* an N dangling bond (backed by two Si) near the interface of Si3N4 on the polar faces of GaN, 5.5 Å into the amorphous Si3N4 from interface 1, the Ga face, (0001), of GaN against Si3N4, total charge 0, reaction: N• + H2 → N-H + H: DFT (r2SCAN) (remark: one path at one site in one model; the released atom ends up bonded, not free; not checked against measurements) transition-state energy relative to the isolated neutral dangling bond and gas-phase H2 1.13 eV, E_FS relative to neutral DB + H2(g) 0.06 eV, ΔE_rxn (separated reactants → separated products) 0.03 eV
* dangling bond of Si3≡C• type near the Al2O3/4H-SiC(0001) interface, 0.9 Å into the 4H-SiC from interface 2, the C face, (000-1), of 4H-SiC against Al2O3, total charge 0, reaction: C• + H2 → C-H + H: RPBE (remark: one path at one site in one model; the released atom ends up bonded, not free; no saddle lies above both ends; the same calculation in HSE06 missed its lab check) transition-state energy relative to the isolated neutral dangling bond and gas-phase H2 1.29 eV
* a Si dangling bond (backed by two C and one N) near the interface of nitrided SiO2 on 4H-SiC(11-20), 0.6 Å into the 4H-SiC from interface 2, total charge 0, reaction: Si• + H2 → Si-H + H: HISS (remark: one path at one site in one model; a doubtful saddle; no saddle lies above both ends; the same calculation in HSE06 missed its lab check) transition-state energy relative to the isolated neutral dangling bond and gas-phase H2 0.84 eV